Calculated properties

| formula | symmetry | system | functional | remark | result |
|---|---|---|---|---|---|
| zinc-blende CdS | F-43m | +2.4% uniaxial strain along [111], other dimensions held | r²SCAN | - | average nearest-neighbour interatomic distance 2.564 Å; min. S–1NN distance 2.564 Å; maximum distance from S to its first-shell neighbors 2.573 Å |
| lithium barium ruthenium oxide LiBa2RuO6 | Fm-3m, no. 225 | - | GGA-PBEsol | - | room-temperature resistivity 48 μΩ cm |
| Cu2HgSiSe2Te2 | C2, no. 5 | - | HISS+SOC | - | mean atomic volume 25 Å3/atom |
| magnesium silver indium selenide Mg2AgInSe4 | I-42m, no. 121 | +0.75% biaxial strain in the (100) plane | GGA-PBEsol | without LO-TO splitting | highest Γ-point phonon frequency 276 1/cm |